DFT results

Compound	Case	Method	Remark	Result
reactant complex of the gas-phase reaction Si(CH3)3(NHSi(CH3)3) + cyclo[OSiH2OSiH2] → Si(CH3)3(NHSiH2OSiH2OSi(CH3)3)	singlet; second reactant: a molecular model of a siloxane ring of two Si; surface modeled: silica	ωB97M-V//ωB97X-D3(BJ)	not checked against measurements	relative enthalpy ΔH at 298 K (isolated reactants taken as zero) -23.0 kJ/mol
In-Ga-Zn oxide (amorphous, 3:1:1 metal atomic ratio)	Zn atom (neighbours O at 1.93, 1.94, 1.99 and 2.06 Å; nearest metal In at 2.96 Å; 2.71 Å from the defect) at interstitial H (charge +1; as a hydroxyl; nearest metals Ga at 2.4 Å, Zn at 2.7 Å, Zn at 2.8 Å, Zn at 2.9 Å and Ga at 3.0 Å)	r²SCAN	not checked against measurements; a learned potential made the glass; without the cell's charged background, about 0.2 eV higher per unit of positive charge; with the core hole its sign may differ	Zn 1s XPS binding energy shift (initial-state approximation) referenced to the mean of all Zn sites in the defect-free film 0.14 eV; change in the atom's initial-state Zn 1s binding energy on introducing the defect 0.29 eV
tetragonal P42/nmc phase of HfO2 with La (12.5% of cation sites) and Ge (6.25% of cation sites), charge-balanced by vacancies on 3.12% of the O sublattice	no applied stress, one SQS realization with cell contents Hf26La4Ge2O62	HSE	not checked against measurements; the tetragonal cell is distorted, and is tetragonal only on average	shortest pseudocubic lattice parameter 5.146 angstrom; intermediate pseudocubic lattice constant 5.158 angstrom; longest pseudocubic axis 5.191 angstrom
LaCl3 (10-10) surface	reaction La(PMe3)* + PMe3(g) → La(PMe3)2* at a top La atom (originally bonded to 8 Cl), 1.96 nm² surface cell	ωB97M-V//r2SCAN+rVV10	not checked against measurements; a state may be metastable	reaction energy of the ligand's uptake 0.21 eV
clean Ru(0001)	reaction [C2H3O2]* + Hf(NMe2)4 → NMe2* + [C2H3O2]Hf(NMe2)3* (Hf(NMe2)4 = tetrakis(dimethylamido)hafnium) at a full inhibitor layer of acetic acid (bound by AcOH → C2H3O2* + ½ H2; 7.6 per nm²), less one molecule per cell,, lateral cell area 1.57 nm², under 10 Pa of gas	transition-state theory on rev-vdW-DF2//r2SCAN+rVV10	not checked against measurements; with estimated vibrations	lg(k/s⁻¹) for the reaction starting from the adsorbed state, 250 °C -12.8
trimethylsilylated α-cristobalite SiO2(101) (2.4 OSiMe3/nm², 2.4 OH/nm²)	C atom (in CH2O2; bonded to H and 2 O, and to C of the surface) of reacted HCOOH (turned into C2H5O2 (with CH3 from the slab, on Si)), θ = 0.61 nm⁻²	r2SCAN on r2SCAN+rVV10 geometries	one of several forms of this termination; other products may be lower	ground-state Bader charge of C 1.04 e; Bader charge of C with the core hole (hole charge included) -0.05 e; Bader electron gain ΔN of the adsorbate in response to core ionization (overestimates the transferred charge) 0.64
gas-phase reaction InEt2(hmds) + NH3 → InEt2(NH2) + SiMe3(NHSiMe3)	hmds: bis(trimethylsilyl)amido	ωB97M(2)//PBE0-D3(BJ)	not checked against measurements	reaction enthalpy at 298 K 25.2 kJ/mol
amorphous indium-zinc oxide (1:5 In:Zn)	Zn atom (bonded to 4 O at 1.90 to 2.11 Å), sample 1, generated by quenching, no defect introduced	r²SCAN	such values missed their lab check; a learned potential made the glass	⁶⁷Zn NMR quadrupolar coupling parameter C_Q -25.0 MHz; asymmetry parameter η of the electric field gradient tensor 0.58